Within r2SCAN with HSE06 band edges, a Zr<sub>3</sub>In/ZnO(10-10) Schottky junction (remark: this method failed its lab check) is found to have a φ<sub>Bn</sub> of -0.30 eV and a φ<sub>Bp</sub> of 2.80 eV.
Within r2SCAN with HSE06 band edges, a ZrSi<sub>2</sub>/6H-SiC(0001) Schottky junction (remark: this method failed its lab check) is found to have a φ<sub>Bn</sub> of 1.17 eV and a φ<sub>Bp</sub> of 1.74 eV.
Pt in place of Co at the interface of CoSi2(110) on Si(110) (1.59×10¹⁴ per cm²) was studied in r²SCAN (remark: an idealized interface; this method failed its lab check), where its electron Schottky barrier height equals 0.32 eV and its p-type Schottky barrier height equals 0.46 eV.
a cubic Al(100)/cubic BN(110) Schottky contact was studied in r2SCAN+rVV10 with HSE06 band edges (remark: this method failed a lab check: a barrier's change between two metals on one substrate), where its φ<sub>Bn</sub> equals 3.07 eV and its φ<sub>Bp</sub> equals 2.72 eV.
Within r2SCAN with HSE06 band edges, Cr3Ga on BAs(001) (remark: this method failed its lab check) is found to have a φ<sub>Bn</sub> of 0.96 eV and a φ<sub>Bp</sub> of 0.80 eV.
Within r2SCAN with HSE06 band edges, a FeCo<sub>2</sub>Si/Si(110) Schottky junction (remark: this method failed its lab check) is found to have a φ<sub>Bn</sub> of 0.52 eV and a φ<sub>Bp</sub> of 0.60 eV.
NbSi2 on In2AsP(110) was studied in r2SCAN with HSE06 band edges (remark: this method failed a lab check: a barrier's change between two contacts on one III–V crystal; this method failed a lab check: a barrier's change between two nitrides or other such compounds on Si or Ge), where its φ<sub>Bn</sub> equals -0.19 eV and its φ<sub>Bp</sub> equals 0.94 eV.
a cubic FeCo(110)/monoclinic Y<sub>2</sub>Si<sub>2</sub>O<sub>7</sub>(110) Schottky contact was studied in r2SCAN+rVV10 with HSE06 band edges (remark: this method failed a lab check: a barrier's change between two metals on one substrate), where its φ<sub>Bn</sub> equals 2.31 eV and its φ<sub>Bp</sub> equals 4.30 eV.
Within r2SCAN+rVV10 with HSE06 band edges, a tetragonal TaO<sub>2</sub>(110)/orthorhombic SrY<sub>2</sub>O<sub>4</sub>(100) Schottky contact (remark: this method failed a lab check: a barrier's change between two metals on one substrate) is found to have a φ<sub>Bn</sub> of 2.23 eV and a φ<sub>Bp</sub> of 3.07 eV.
Within r2SCAN with HSE06 band edges, an α-FeSi<sub>2</sub>/ZnO(10-10) Schottky junction (remark: this method failed its lab check) is found to have a φ<sub>Bn</sub> of -0.05 eV and a φ<sub>Bp</sub> of 2.55 eV.
Td-WTe<sub>2</sub>/1L-α-In<sub>2</sub>Se<sub>3</sub> (tetrahedral In down) was studied in r2SCAN+rVV10 with HSE06 band edges (remark: this method failed a lab check: a barrier's change between two contacts, against spectra), where its φ<sub>Bn</sub> equals 0.80 eV and its φ<sub>Bp</sub> equals 0.738 eV.
Within r2SCAN+rVV10 with HSE06 band edges, CuPd(110) on SrO(001) (rock salt structure) is found to have a φ<sub>Bn</sub> of 2.40 eV.
Within r2SCAN with HSE06 band edges, a MoIr/GaN(0001) Schottky junction (remark: this method failed its lab check) is found to have a φ<sub>Bn</sub> of 1.60 eV and a φ<sub>Bp</sub> of 1.55 eV.
LaGa2 on 6H-SiC(000-1) was studied in r2SCAN with HSE06 band edges (remark: this method failed its lab check), where its φ<sub>Bn</sub> equals 2.03 eV and its φ<sub>Bp</sub> equals 0.88 eV.
Within r2SCAN with HSE06 band edges, a Zr<sub>2</sub>Rh/H-terminated diamond(110) Schottky junction (remark: this method failed its lab check) is found to have a φ<sub>Bn</sub> of 4.48 eV and a φ<sub>Bp</sub> of 0.81 eV.
Within r2SCAN with HSE06 band edges, a Ru<sub>2</sub>B<sub>3</sub>/diamond(100) Schottky junction (remark: this method failed its lab check) is found to have a φ<sub>Bn</sub> of 4.91 eV and a φ<sub>Bp</sub> of 0.38 eV.
Within r2SCAN+rVV10 with HSE06 band edges, a hexagonal VB<sub>2</sub>(10-11)/orthorhombic MoO<sub>3</sub>(100) Schottky contact (remark: this method failed a lab check: a barrier's change between two metals on one substrate) is found to have a φ<sub>Bn</sub> of 0.23 eV and a φ<sub>Bp</sub> of 2.98 eV.
Within r2SCAN with hybrid band edges, amorphous Si0.6Al0.4N1.2 on Ga2AsSb (remark: a learned potential made the glass; this method failed its lab check) is found to have a conduction-edge offset (insulator minus the semiconductor) of 2.107 eV and a valence-edge offset (barrier for holes from the semiconductor into the insulator) of 1.814 eV.
an orthorhombic YGe<sub>3</sub>(001)/InSe(0001) [P-6m2] Schottky contact was studied in r2SCAN+rVV10 with HSE06 band edges (remark: this method failed a lab check: a barrier's change between two metals on one substrate), where its φ<sub>Bn</sub> equals -0.23 eV and its φ<sub>Bp</sub> equals 1.33 eV.
Within r2SCAN+rVV10 with HSE06 band edges, Rh(111)/B-type pentoxide-type Ta<sub>2</sub>O<sub>5</sub>(110) is found to have a φ<sub>Bn</sub> of 2.18 eV.
Within r2SCAN with HSE06 band edges, a V<sub>3</sub>Rh/InP(110) Schottky junction (remark: this method failed its lab check) is found to have a φ<sub>Bn</sub> of 0.24 eV and a φ<sub>Bp</sub> of 1.09 eV.
Within r2SCAN+rVV10 with HSE06 band edges, R-3m Ti5Al2C3(0001) on Pmc21 ScAlN2(010) [wurtzite (10-10)] (remark: this method failed a lab check: a barrier's change between two metals on one substrate) is found to have a φ<sub>Bn</sub> of 1.49 eV and a φ<sub>Bp</sub> of 2.72 eV.
a Ni<sub>3</sub>Ge/Si(111) Schottky junction was studied in r2SCAN with HSE06 band edges, where its φ<sub>Bn</sub> equals 0.60 eV and its φ<sub>Bp</sub> equals 0.52 eV.
a cubic NdZn(100)/cubic Ge(100) Schottky contact was studied in r2SCAN+rVV10 with HSE06 band edges (remark: this method failed a lab check: a barrier's change between two metals on one substrate; 4f levels left out), where its φ<sub>Bn</sub> equals 0.31 eV and its φ<sub>Bp</sub> equals 0.36 eV.
Within r2SCAN+rVV10 with HSE06 band edges, an orthorhombic ZrSi(001)/tetragonal BaS<sub>3</sub>(101) Schottky contact (remark: this method failed a lab check: a barrier's change between two metals on one substrate) is found to have a φ<sub>Bn</sub> of 0.97 eV and a φ<sub>Bp</sub> of 1.48 eV.
Within r2SCAN with HSE06 band edges, a ScZn/GaN(0001) Schottky junction (remark: this method failed its lab check) is found to have a φ<sub>Bn</sub> of 0.48 eV and a φ<sub>Bp</sub> of 2.67 eV.
a cubic HfN(100)/hexagonal MoTe<sub>2</sub>(0001) Schottky contact was studied in r2SCAN+rVV10 with HSE06 band edges (remark: this method failed a lab check: a barrier's change between two metals on one substrate), where its φ<sub>Bn</sub> equals 0.40 eV and its φ<sub>Bp</sub> equals 0.81 eV.
a hexagonal Zr<sub>5</sub>Al<sub>3</sub>C(10-10)/orthorhombic CaSnO<sub>3</sub>(001) Schottky contact was studied in r2SCAN+rVV10 with HSE06 band edges (remark: this method failed a lab check: a barrier's change between two metals on one substrate), where its φ<sub>Bn</sub> equals 0.05 eV and its φ<sub>Bp</sub> equals 4.15 eV.
Within r2SCAN+rVV10 with HSE06 band edges, a cubic HfMo<sub>2</sub>(100)/cubic Gd<sub>2</sub>Ti<sub>2</sub>O<sub>7</sub>(100) Schottky contact (remark: this method failed a lab check: a barrier's change between two metals on one substrate; 4f levels left out) is found to have a φ<sub>Bn</sub> of 0.44 eV and a φ<sub>Bp</sub> of 4.05 eV.
Ga(010) on ZrO2(001) (tetragonal zirconia structure) was studied in r2SCAN+rVV10 with HSE06 band edges, where its φ<sub>Bn</sub> equals 1.08 eV.
Ta(110) on Li3PO4(010) (lithiophosphate structure) was studied in r2SCAN+rVV10 with HSE06 band edges, where its φ<sub>Bn</sub> equals 3.24 eV.
Within r2SCAN with HSE06 band edges, a Ta<sub>2</sub>Co/AlN(000-1) Schottky junction (remark: this method failed its lab check) is found to have a φ<sub>Bn</sub> of 2.53 eV and a φ<sub>Bp</sub> of 3.08 eV.